{"compound": "1T-PtS2", "space_group": "P-3m1, no. 164", "method": "QSGW", "theoretical VBM–CBM gap [eV]": 1.21, "experimental value": "band gap = 0.95 eV"}
{"compound": "half-Heusler RhZrSb", "method": "DFT-HSE06", "theoretical VBM–CBM gap [eV]": 1.56}
{"compound": "MgCrO4", "space_group": "C2/m", "method": "GW (G0W0@r2SCAN)", "theoretical VBM–CBM gap [eV]": 5.08}
{"compound": "tetragonal Al3AgAs2Te2", "space_group": "P-4m2, no. 115", "method": "an optimally tuned hybrid with spin-orbit coupling", "theoretical VBM–CBM gap [eV]": 1.86}
{"compound": "tetragonal BeZnTe2", "space_group": "P-4m2, no. 115", "method": "DD-r2SCANH with spin-orbit coupling", "theoretical VBM–CBM gap [eV]": 2.52}
{"compound": "beta-Hf2O9P2", "method": "DFT-HSE06", "theoretical VBM–CBM gap [eV]": 6.73}
{"compound": "Cu2Mn3TiS8", "space_group": "R-3m", "method": "DFT-HSE06", "theoretical VBM–CBM gap [eV]": 0.00}